{"compound": "gaseous GeHF2Cl⁻", "system": "doublet, anion of: chlorodifluorogermane", "method": "ωB97X-D3(BJ)", "Hirshfeld N_α − N_β for the H atom": 0.07, "lowest Hirshfeld spin population on a single F atom": 0.04, "highest Hirshfeld spin population among the fluorine atoms": 0.11, "Hirshfeld N_α − N_β for the Cl atom": 0.20}